rhombohedral TlLaO2 (thallium lanthanum oxide) in R-3m
functional: r2SCAN+rVV10
E_f: -2.5 eV atom⁻¹

monoclinic Ra3SnSi3Se in Cc
functional: DFT-HSE06
calculated smallest direct gap: 1.26 eV
bandgap calculated with spin–orbit coupling (SOC): 1.26 eV

rhombohedral AuSn2Se4 (gold tin selenide) in R-3m
functional: r2SCAN+rVV10
calculated electronic band gap: 0.0 eV

monoclinic MgCdP2S6 in C2
functional: G0W0 from r2SCAN
calculated Eg^G₀W₀: 4.00 eV